## NbSi2 (space group P6_222), randomly placed Si atoms on Nb sites, 10% of Nb sites, equivalent to 3.2 per 100 total lattice sites, no thermal vibrations, isotropic average
r²SCAN + Kubo-Greenwood on PBEsol geometries results
remark: not checked against measurements; many defects may have changed form on relaxing
residual resistivity: 173 μΩ cm
residual resistivity per defect concentration: 54 μΩ cm per % of sites

## bare (110) face of molybdenum, reaction Ru(EtCp)(dmpd) → Ru(EtCp)* + dmpd* (Ru(EtCp)(dmpd) = (2,4-dimethylpentadienyl)(ethylcyclopentadienyl)ruthenium), supercell area of 1.12 nm²
optB88-vdW//r²SCAN+rVV10 results
remark: r2SCAN+rVV10 missed its lab check on barriers; a higher saddle may lie on the way; crowded by its periodic images; the adsorbed molecule has a nearly broken bond
activation barrier (from the adsorbed state): 0.97 eV

## amorphous phase of In-Ga-Zn-O with 1:3:6 cation stoichiometry, O atom (of a hydroxyl; neighbours Zn at 2.04 Å (which has 5 O), Zn at 2.09 Å (4 O), In at 2.15 Å (6 O); H at 1.028 Å; 1.03 Å from the defect) at interstitial H (charge +1; as a hydroxyl; nearest metals Zn at 2.5 Å, Zn at 2.7 Å, In at 2.7 Å, Zn at 2.7 Å and Ga at 2.8 Å)
LAK ΔSCF on r²SCAN geometries results
remark: a learned potential made the glass; includes a lasting rearrangement of the glass; without the cell's charged background, about 0.2 eV higher per unit of positive charge
core-level O 1s binding-energy shift (relative to its element's mean in the defect-free film): 0.56 eV

## dissociation of adsorbed NH2NH into adsorbed NH2N and H on Cu(111)
RPBE//rev-vdW-DF2 results
activation barrier from the adsorbed reactant: 1.42 eV

## monoclinic HfO2 of space group P21/c doped with Sc at a 12.5% cation-site fraction and F at a 6.25% anion-site fraction, no applied stress, one SQS realization with cell contents Hf28Sc4O60F4
r²SCAN+rVV10 results
effective coordination number of Sc: 6.7
mean bond length of Sc: 2.141 Å
effective coordination number of Hf: 6.7
mean bond length of Hf: 2.123 Å
effective coordination number of O: 3.5
mean bond length of O: 2.123 Å

## Sb on Mo's site in free-standing monolayer 2H-MoSe2
DFT-HSE06 results
remark: a lower bound, as the guest's own compounds aren't counted; not checked against measurements
formation energy when neutral (Mo-rich, with Sb from solid Sb): 5.12 eV
formation energy when neutral (Se-rich, with Sb from solid Sb): 2.81 eV

## SiO2 (amorphous, surface OH: 4.1 nm⁻²), band of the Hf-N stretch of N bonded to two C and Hf (mixed with the rock of CH3 bonded to N; the higher in wavenumber of 2 such; one mode per cell) at the reacting site before the step O-H* + O-Hf(C5H5)(NMe2)2* → (O)2Hf(C5H5)(NMe2)* + HNMe2 (earlier: HfCp(NMe2)3 binds at O-H and loses NMe2 as HNMe2), simulation cell of 1.5 nm²
r²SCAN+rVV10 results
remark: such values missed their lab check in r2SCAN+rVV10; one small patch, and a learned potential made the glass
harmonic wavenumber: 552 cm-1
harmonic wavenumber with D in place of H: 488 cm-1

## one Pt atom on free-standing graphene with a divacancy whose 4 rim atoms each carry one H
rev-vdW-DF2 on r²SCAN+rVV10 geometries results
remark: not checked against measurements; a trap on the path costs more to leave; the highest hop lies on one face, not in the crossing
barrier to pass through the sheet from where it lands: 0.96 eV

## clean NiAl(110), adsorbed atomic Cl, 1.08 nm⁻² coverage
r²SCAN on r²SCAN+rVV10 geometries results
work function with the adsorbate: 4.79 eV

## Ti(NH2)I2* → TiI2* + NH2* on N/Ti-terminated TiN(100)
optB88-vdW//rev-vdW-DF2 results
remark: the same calculation in rev-vdW-DF2 missed its lab check
activation barrier from the adsorbed reactant: 1.37 eV

## (1 0 11)[010] symmetric tilt GB in C11b-structured MoSi2
DFT-r2SCAN results
remark: not checked against measurements
work of separation: 3.19 J/m²

## shorted VN/KNbO3/VN ferroelectric capacitor (tetragonal P4mm film, all layers (001)-oriented), 17 cation planes thick, ending in KO, rock-salt VN strained to fit the film, abrupt single-domain model, polarity named as it started, planes counted from the interface that the polarization points away from
r²SCAN+rVV10 results
remark: not checked against measurements; the film lost most of its polarization as it relaxed
density of states at the Fermi level in cation plane 7: 0.0091 per eV per cation
density of states at the Fermi level in cation plane 8: 0.84 per eV per cation
density of states at the Fermi level in cation plane 9: 0.013 per eV per cation
density of states at the Fermi level in cation plane 10: 1.0 per eV per cation
density of states at the Fermi level in cation plane 11: 0.012 per eV per cation
density of states at the Fermi level in cation plane 12: 0.80 per eV per cation

## SiC (space group P6_3mc), V on Si's site at the single Shockley stacking fault (3,1) on (0001), 4H structure, Zhdanov symbol written toward the silicon face, +1 charge state, energy zero at its cubic site in the bulk on the lower-energy side of the polar stacking fault
HSE06 on r²SCAN geometries (VASP) results
remark: not checked against measurements; uncertain by about 0.005 eV from the potential step across the fault
site energy (0.9 Å from the fault's middle towards the anion face, in cubic stacking): 0.030 eV
site energy (1.6 Å from the fault's middle towards the cation face, in hexagonal stacking): 0.043 eV
site energy (3.5 Å from the fault's middle towards the anion face, in cubic stacking): 0.007 eV

## initially bare (110)-oriented rutile TiO2 after replacement of 3.5 × 10¹⁴ O atoms/cm² with 2 Cl per atom removed, cell area 1.15 nm²
HSE06//r²SCAN+rVV10 results
remark: sensitive to the slab's thickness
highest occupied level of the slab's upper half (relative to vacuum): -8.68 eV
lowest unoccupied level of the slab's upper half (relative to vacuum): -5.72 eV

## cluster of 6 Ag atoms on a single layer of 1T-HfS2, lowest-energy geometry found, no chemical reaction with the support
DFT-PBEsol results
remark: the same calculation in r2SCAN+rVV10 missed its lab check
binding energy per atom against isolated adatoms (positive if bound): 0.39 eV
energy to detach one atom as an isolated adatom: 0.88 eV
energy per atom relative to the bulk metal: 1.01 eV
binding energy per atom against free atoms (positive if bound): 2.08 eV
energy to split into adsorbed clusters of 4 and 2 atoms: 1.34 eV
energy to split into adsorbed clusters of 3 and 3 atoms: 0.83 eV

## ZrN (space group Fm-3m), ruthenium diffusing by the vacancy mechanism, replacing zirconium, with a zirconium-site vacancy as its partner
DFT-r2SCAN results
remark: not checked against measurements
solute-vacancy binding energy (positive if they attract): 0.17 eV

## thermal ALD of Ni2Si on Ni-terminated δ-Ni2Si(100) (axes b < a < c) from Ni(iPr-amd)2, then SiH3N(CH3)2, doses: 10 Pa for 2 s then 100 Pa for 10 s, with 5 s purges, iPr-amd: N,N'-diisopropylacetamidinate
a mean-field microkinetic model on r²SCAN+rVV10//rev-vdW-DF2 (worse than guessing on published processes) results
remark: this model missed its lab check; growth from the precursor alone may be false; the model has no sink for the precursor's carbon, so any that stays limits growth; saturation is unsure, as dense layers rebuild the surface; no growth of Ni2Si, with solid C favoured; that may be false, as this functional puts deposition too far uphill; the cycles swing, perhaps falsely, and their mean is taken
net Ni growth per cycle (200 °C): 0.028 atoms/nm²
net Si growth per cycle (200 °C): 0.055 atoms/nm²

## aqueous conversion of [Mn(HO2)2(H2O2)(OH)(H2O)2] (octahedral, quintet, ligand bound by 2 O and 1 OH, protonated at O ×3 and coordinated O) to [Mn(HO2)3(H2O)3] (octahedral, quintet, ligand bound by 3 O, protonated at O ×3), balanced by liquid water; ligand, in any protonation state: peroxide
r²SCAN-D4/SMD//B3LYP-D4 with no outer waters results
remark: not checked against measurements
standard Gibbs energy change at 25 °C: -9.6 kJ/mol

## appearance of H⁺ from gaseous SiH2(CO) under electron impact (co-products: SiH(CO) + 2 e⁻)
PBE0-D3(BJ)//ωB97X-D3(BJ) results
remark: not checked against measurements
thermochemical threshold energy at 0 K: 16.47 eV

## the gas-phase dissociation SiF2(OEt) → SiF(OEt) + F
PBE0-D3(BJ)//ωB97X-D3(BJ) results
remark: not checked against measurements
bond dissociation energy at 0 K: 4.51 eV

## aqueous complexation reaction [Zn(H2O)6]2+ + C2H4N4 = [Zn(C2H4N4)(H2O)5]2+ + H2O, ligand, in any protonation state: 3-amino-1,2,4-triazole
r²SCAN-D4/SMD//B3LYP-D4 with no outer waters results
remark: the same calculation in ωB97M-V/SMD missed its lab check; the method's mean absolute error on like measurements is 8.8 log units
log10 of the binding constant at 25 °C: 1.7

## amorphous In-Ga oxide (In:Ga = 3:1), O atom (bonded to 2 In and 1 Ga at 1.89 to 2.19 Å), defect-free, quenched sample 4
DFT-r2SCAN results
remark: such values missed their lab check; a learned potential made the glass
quadrupole coupling C_Q of ¹⁷O: 2.57 MHz
field-gradient asymmetry η: 0.29

## N on O's site with added H near the interface of amorphous HfO2 on amorphous InGaZn4O7, 6.7 Å into the amorphous InGaZn4O7 from interface 1
DFT-r2SCAN results
remark: one site in one model; shallow levels aren't counted; the passivant doesn't stay bonded at the defect; includes a wider rearrangement of the stack; its depth differs with its charge
stable charge with the Fermi level at the VBM of amorphous InGaZn4O7: 4 e
stable charge with the Fermi level at the CBM of amorphous InGaZn4O7: 0.00 e

## m-HfO2 (-212) twin boundary
DFT-PBEsol results
remark: not checked against measurements; the cut leaves faces that lie above the crystal's plain ones; may depend on the cell's size
work of separation: 1.85 J/m²